DFT results

r²SCAN gives monoclinic Ba$_4$RhSn (C2/c, No. 15) an incompressibility K of 13.6 GPa.
r2SCAN+U+rVV10 shifted to the HSE06 gap predicts that triclinic Cr(NH$_3$)$_3$Br$_3$ (P$\bar{1}$, No. 2) has a direct-transition absorption onset at α = 1 × 10⁴ cm⁻¹ of 3.60 eV, a theoretical absorption onset relative to the band gap of 0.15 eV, a direct-transition absorption onset at α = 10 × 10⁴ cm⁻¹ of 4.01 eV, an optical absorption coefficient for vertical transitions at a wavelength of 589 nm of 0.00 per μm and an ideal PCE at 0.5 μm absorber thickness (direct transitions only) of 0.7 %.
r2SCAN+U+rVV10 shifted to the HSE06 gap gives MnSnGe2Br8 (P-1) a direct-transition absorption onset at α = 1 × 10⁴ cm⁻¹ of 3.04 eV, a theoretical absorption onset relative to the band gap of 0.31 eV, a direct-transition absorption onset at α = 10 × 10⁴ cm⁻¹ of 3.33 eV, an optical absorption coefficient for vertical transitions at a wavelength of 589 nm of 0.00 per μm and an ideal PCE at 0.5 μm absorber thickness (direct transitions only) of 3.8 %.
r²SCAN gives tetragonal La$_2$RuPdN (P4/mmm, No. 123) an imaginary part of the interband dielectric function at 3 eV of 9.0 and an imaginary part of the interband dielectric function at 5 eV of 7.1.